crystal & system & functional & remark & result \\
\hline
tetragonal polymorph of HfO2 (P42/nmc) with 9.38% of its cation sites taken by Y and 9.38% by V & stress-free, one quasi-random Hf26Y3V3O64 cell & LDA & the same calculation in r2SCAN+rVV10 missed its lab check & relative energy (polar Pca2_1 phase = 0) -20.4 meV per formula unit \\
α-AlF3 (01-12) surface with one additional AlF3 unit on it & ligand transfer F* + SiI(CH3)3 → I* + SiF(CH3)3, which hands I to the added Al atom (originally bonded to 5 F), 1.92 nm² cell & transition-state theory on rev-vdW-DF2//r2SCAN+rVV10 & r2SCAN+rVV10 missed its lab check on barriers; a higher saddle may lie on the way; a lower path may exist; the barrier may be largely the molecule's release from another site & lg(k/s⁻¹) at 150 °C, reactant already adsorbed -6.8; lg(k/s⁻¹) at 250 °C, reactant already adsorbed -2.9; lg(k/s⁻¹) at 350 °C, reactant already adsorbed -0.3 \\
RhAl(110)/SiO2(0001) coincidence interface (α-quartz, O-terminated), Mo on Rh site & one solute atom per 1.25 nm², matched at 10:6 surface cells, rotated by 0°, SiO2 strained by 0.9% and -1.1% & r2SCAN & not checked against measurements; an idealized interface, with no sites tried inside the SiO2; the partner has distorted & E_seg at the most stable segregation site, relative to a substitutional site in bulk RhAl (negative if bound) -1.93 eV \\
reactant-side complex (gas-phase protolysis, Al(CH3O)Cl2 + CH3OH → Al(CH3O)2Cl + HCl) & singlet & PW6B95-D3(BJ)//ωB97X-D3(BJ) & not checked against measurements & H − H(separated reactants) at 298 K -117.6 kJ mol⁻¹ \\
interstitial O near the interface of nitrided SiO2 on Si(110) & 1.9 Å into the Si from interface 1, bonded to 2 Si at charge 0, Fermi level at the VBM of Si, against O2 molecules & HSE06 & one site in one model; not checked against measurements & formation energy of the defect with charge q = 0 -2.72 eV \\
amorphous indium-zinc oxide (1:5 In:Zn) & O atom (neighbours Zn at 1.94 Å (which has 4 O), Zn at 1.94 Å (4 O), Zn at 2.10 Å (5 O), In at 2.23 Å (6 O)), defect-free, quenched sample 3, 1 eV broadening, energy scale calibrated to ZnO's measured peak & r2SCAN with half a core hole & such values missed their lab check; a learned potential made the glass & O K-edge absorption onset at a cross section of 0.25 Mb 531.99 eV; O K-edge absorption centroid position in the 528–548 eV window 538.65 eV; location of the 1st of 3 maxima in the O K-edge absorption cross-section 534.6 eV; energy of the 2nd of 3 peaks in the O K-edge XANES 537.1 eV; O K-edge XAS peak energy E_peak (3rd of 3) 543.2 eV \\
H-terminated Ge(001)-(2×1) & neutral Pb atom on Ge's site, 1.28 nm² cell & RPBE//r2SCAN+rVV10 & r2SCAN+rVV10 missed its lab check & ΔE(9→6), negative when favorable -0.02 eV \\
bare Al(111) & C atom (bonded to 3 H and C; one of 2 alike) of intact adsorbed iPrOH, coverage 0.91 per nm² & RPBE ΔSCF on r2SCAN+rVV10 geometries & not checked against measurements; the hole is probably overscreened in this small cell; a charge-transfer final state, so the main line may lie higher & core-level C 1s binding-energy shift (relative to C bonded to 3 H and C in gaseous iPrOH, a mean over 2 such atoms, after adding the adsorbate-free surface's work function) -0.49 eV \\